## Zr3CoSi3 (C2/m)
PET-OMat-S (machine-learned potential) results
wavenumber of the lowest-lying optical phonon at the Brillouin zone centre (negative if imaginary): 94.18 1/cm

## Nb2WReS8 (Pmm2), on the lattice of Nb2WReSe8
PBEsol results
magnetic moment: 0.0 μB per atom

## Mo3MnSe8 (R-3m), on the lattice of Cr3MnSe8
OFR2 results
magnetic moment: 0.2 μB per atom

## RuTi4Al5 (P4/mmm, No. 123)
PET-MAD-S 1.6 (machine-learned potential) results
wavenumber of the lowest-lying optical phonon at the Brillouin zone centre (negative if imaginary): 73.96 1/cm

## Al3In3P2N3Sb (Pmm2, No. 25)
PBEsol results
formation enthalpy: -0.2 eV/atom

## Sr2CPNIBr (Pm, No. 6)
MACE-MPA-0 (machine-learned potential) results
Voigt–Reuss–Hill shear modulus: 10.56 GPa
Young's modulus (Voigt–Reuss–Hill average): 28.17 GPa
VRH Poisson's ratio: 0.334
isotropic aggregate VP: 3.441 km s⁻¹
aggregate shear-wave velocity VS: 1.718 km s⁻¹
Debye temperature (elastic): 186.6 K

## ZrTa3Pt2Ge4 (P-1, No. 2)
SG4 results
calculated VBM–CBM gap: 0.0 eV

## Hf4AlC2Se (P-6m2, No. 187), -0.75% biaxial strain in the (0001) plane
r2SCAN results
unit-cell parameter a: 3.319 Å
unit cell dimension c: 13.39 Å
calculated density: 10.96 g cm⁻³
average nearest-neighbor distance: 2.418 Å
shortest Se nearest-neighbour distance: 2.735 Å
maximum first-shell Se–neighbour separation r_max: 2.735 Å